Calculated properties

transition state for the gas-phase protolysis reaction MoI4 + N2H4 → Mo(NH2NH)I3 + HI, triplet path / ωB97X-D3(BJ) / r(H–I) for the bond being formed: 1.81 Å / MBO(H···I) for the bond being formed: 0.71